Simulation summary

Compound & System & Functional & Remark & Average out-of-plane polar cation–anion displacement in the bulk [Å] \\
\hline
TiN/o-Hf$_{0.5}$Zr$_{0.5}$O$_2$/TiN stack in short circuit ((001)-oriented Pca2_1 film, N-terminated (111) electrodes) & 8 cation planes thick, ordered alloy, rock-salt TiN strained to fit the film, abrupt single-domain model, polarization counted from cubic fluorite, with 1 O added for each outermost cation at its top interface, polarized toward the top interface & r2SCAN+rVV10 & not checked against measurements & 0.29 \\